First-principles data

| Crystal | Symmetry | Theory | Result |
|---|---|---|---|
| La₂Cu₂O₅ | #2 | r2SCAN | elastic stiffness C11 270 GPa; elastic stiffness C12 108 GPa; elastic stiffness C13 102 GPa; elastic stiffness C22 210 GPa; elastic stiffness C23 92.3 GPa; elastic stiffness C33 242 GPa |
| BaSrGeO₄ | #19 | r2SCAN | elastic stiffness C11 142 GPa; elastic stiffness C12 39.8 GPa; elastic stiffness C13 47.4 GPa; elastic stiffness C22 152 GPa; elastic stiffness C23 49.1 GPa; elastic stiffness C33 148 GPa |
| La₆TeSe₂S₃ | #12 | r²SCAN+rVV10 | elastic stiffness C11 174 GPa; elastic stiffness C12 24.3 GPa; elastic stiffness C13 31.4 GPa; elastic stiffness C22 126 GPa; elastic stiffness C23 80.0 GPa; elastic stiffness C33 119 GPa |
| GaCr₃N₂ | #63 | r2SCAN | elastic stiffness C44 147 GPa; elastic stiffness C55 132 GPa; elastic stiffness C66 123 GPa |